At the rVV10 level, BiAsTe (C2/m) (under 1 GPa) shows an average volume per atom of 32 Å3/atom.
According to DFT-PBEsol, Ag2Al2Se2TeS (P1) has a directionally averaged hole effective mass (harmonic mean) of 0.367 mₑ, a Voigt–Reuss–Hill shear modulus of 16.82 GPa, a modulus of elasticity (Hill average) of 44.74 GPa, a maximum phonon frequency at Γ (simulation cell) of 401.0 cm^-1, an enthalpy of mixing ΔH_mix from the Cc end members AgAlSeTe and AgAlSeS of 10.03 meV atom⁻¹ and a νH of 0.330.
According to DFT-HSE06, AgCuZnSiSe4 (I-4) has a calculated Eg of 1.4 eV.
At the DFT-PBEsol level, ceria (CeO2) (Fm-3m) (-4.5% biaxial strain in the (110) plane, other dimensions held) shows a lowest Γ-point phonon frequency excluding acoustic modes (imaginary reported as negative) of 340.2 cm^-1, an average ε∞ of 7.469 and an isotropically averaged refractive index n(λ → ∞) of 2.733. Measurements on unstrained CeO2 (cubic, Fm-3m) find a refractive index of 2.2 (at 5000 nm). Measurements on unstrained CeO2 (fluorite, Fm-3m) find an electronic permittivity of 5.31.
At the DFT-HSE06 level, ScAl2N3 (I-4m2) (+1% strain applied along the [001] axis) shows a calculated smallest valence-to-conduction band gap at the same k-point of 3.603 eV.
According to SG4, In2Al2As3Sb (R3m) has a lowest Γ-point phonon frequency excluding acoustic modes (imaginary reported as negative) of 25.30 cm^-1.
At the DFT-HSE06 level, YGaAl2N4 (Pmm2) shows a transverse sound velocity vt of the polycrystalline aggregate of 3.889 km s⁻¹ and a Debye characteristic temperature from elastic data of 562.4 K.
At the DFT-PBEsol level, InGa2Al3As4Bi2 (Cm) shows a Voigt–Reuss–Hill shear modulus of 28.93 GPa, a modulus of elasticity (Hill average) of 73.96 GPa, a maximum phonon frequency at Γ (simulation cell) of 346.5 cm^-1, a νH of 0.278, a longitudinal sound velocity vl (polycrystalline) of 4.130 km s⁻¹ and a transverse sound velocity vt of the polycrystalline aggregate of 2.288 km s⁻¹.
According to DFT-PBEsol, Al2Rh (C2/m) has an electrical resistivity at 300 K of 31 μΩ cm.
At the HSE03 level, ZnSn (Pm-3m) shows a calculated Eg of 0.0 eV.
At the DFT-HSE06 level, Ti2Ru3Al (P4/mmm) shows an electronic density of states near the Fermi level (within about 0.2 eV) of 0.362 states/eV per atom.
At the DFT-r2SCAN level, SrV2O6 (strontium metavanadate) (C2/m) (cell parameters taken from BaV2O6) (remark: without LO-TO splitting) shows a maximum zone-center phonon frequency (no LO-TO splitting) of 995 cm^-1.